{"formula": "hydroxylated α-cristobalite SiO2(101) (single silanols, 4.9 OH/nm²)", "case": "band of the symmetric C-H stretch of CH3 bonded to Si (3 modes per cell) at the reacting site before the step O-SiMe3* + MgCp2 → O-Mg(C5H5)* + Si(C5H5)Me3 (earlier: SiMe3(NMe2) binds at O-H and loses NMe2 as HNMe2), 1.6 nm² cell", "xc": "r2SCAN+rVV10", "average length of the stretching bonds [Å]": 1.095, "Cartesian harmonic force constant k coupling the two atoms along their bond [eV/Å²]": 30.0}